First-principles data

Compound & Case & Functional & Remark & V$_{TE}$ at which both polarities are equally favorable in energy (first-order estimate) [V] \\
\hline
TiN(001)/P4mm-PbTiO$_3$(001)/TiN(001) capacitor under short-circuit boundary conditions & 16 cation planes thick, ending in TiO2 below and PbO above, rock-salt TiN strained to fit the film, abrupt single-domain model & r²SCAN+rVV10 & not checked against measurements; the electrode is strained by up to 8.1%; carriers spilled into the film in r2SCAN+rVV10, so barriers and fields reflect a pinned band edge, not the interface & -1.10 \\